DFT results

Q: What does RPBE//rev-vdW-DF2 give for H2 on Mo(110) with 12.5 preadsorbed NH per nm² (surface cell area 1.12 nm²) (remark: the same calculation in rev-vdW-DF2 missed its lab check on clean surfaces; it may split as it lands; it binds differently on the clean surface)?
A: The ΔΔE_ads vs. clean surface (positive = weaker binding) is 0.22 eV.

Q: What does rev-vdW-DF2 give for RuCl2(CO)3 adsorbed on Ru(0001) precovered with 15.7 Zn per nm² (1.59 nm² cell) (remark: this method missed its lab check on clean surfaces; it may split as it lands; an adsorbed state may be short-lived; the clean surface's cell may differ in width)?
A: The ΔΔE_ads vs. clean surface (positive = weaker binding) is 2.63 eV.

Task: estimate the optB88-vdW//rev-vdW-DF2 result for I/Rh(111) (EtCp precoverage 1.9 nm⁻²) (surface cell area 1.57 nm²) (remark: the same calculation in rev-vdW-DF2 missed its lab check on clean surfaces; the clean surface's cell may differ in width).
Answer: ΔΔE_ads vs. clean surface (positive = weaker binding) 0.07 eV

Q: What does optB88-vdW//rev-vdW-DF2 give for Ir(MeCp)(chd) adsorbed on Ir(211) precovered with 1.6 (MeCp) per nm² (1.82 nm² cell, chd: 1,3-cyclohexadiene) (remark: the same calculation in rev-vdW-DF2 missed its lab check on clean surfaces; an adsorbate's ring lies on the surface, and has nearly left its metal; an adsorbed state may be short-lived)?
A: The ΔΔE_ads vs. clean surface (positive = weaker binding) is 1.82 eV.